First-principles data

compound  space group  functional  refractive index n (λ → ∞)  optical dielectric constant  index of refraction n for 589 nm light  optical anisotropy Δn in the long-wavelength limit  birefringence at a wavelength of 589 nm  direct absorption edge (α = 1 μm⁻¹) [eV]
Li2LaPuO2Se2  P4mm, No. 99  r²SCAN shifted to the HSE06 gap  2.18  4.76  2.26  0.097  0.130  2.65